Simulation summary

Crystal, Space group, System, Theory, Remark, Result
Cd3MgS2Se2, P3m1, -, RPBE, -, elastic stiffness constant C13 32.83 GPa; elastic stiffness constant C33 74.42 GPa; elastic stiffness constant C44 13.01 GPa
NiSi2, Fm-3m, -, PBE, without LO-TO splitting, highest phonon wavenumber at q = 0 (without LO–TO splitting) 312 cm^-1
YAl3B2N6, P3m1, -, PBE, -, mass density 3.741 g/cm3; avg. NN distance rNN 1.768 Å; lattice parameter along the a axis 3.058 Å; cell parameter along the c axis 15.10 Å; mean Y-site bond distance (CN = 4) 2.151 Å
Zr3TiO8, I-42m, "+2% biaxial strain in the (110) plane, other dimensions held", PBEsol, -, reciprocal of the direction-averaged inverse hole effective mass 1.721 m_e; average in-plane stress (tensile positive) 7.047 GPa